Calculated properties

Task: estimate the r²SCAN result for Mn substituting for Ni at the NiAl(110)/Si-terminated 3C-SiC(111) coincidence interface (interfacial solute density of one atom per 1.16 nm², 10:14 surface cells in coincidence at 10.9°, SiC side strained by 1.4% and -0.6%) (remark: not checked against measurements; an idealized interface, with no sites tried inside the SiC; may not be fully relaxed).
Answer: ΔE_FS of a substitutional solute, bulk NiAl site to NiAl fracture surface (negative if bound) -0.61 eV

Task: estimate the r²SCAN result for Mo substituting for Ni at the Σ5 (310)[001] symmetric tilt grain boundary in CsCl-type NiAl (one solute atom per 0.78 nm²) (remark: not checked against measurements; the host has moments that may be an artifact).
Answer: energy to transfer the solute from a substitutional site in bulk NiAl to the free-surface site where cleavage leaves it 0.10 eV